DFT results

## single Cu adatom on Al(111) with Ga in a quarter of its top layer
transition-state theory on PBEsol with r2SCAN+rVV10's prefactor results
remark: not checked against measurements; the adatom is metastable, as it's lower once it enters or rearranges the surface; the added element's arrangement is assumed; the prefactor is assumed, and may be tenfold off
Γex per path for adatom exchange with a surface atom at 25 °C: 7.5e+09 s⁻¹
Γex per path for adatom exchange with a surface atom at 100 °C: 2.5e+10 s⁻¹
Γex per path for adatom exchange with a surface atom at 250 °C: 9.6e+10 s⁻¹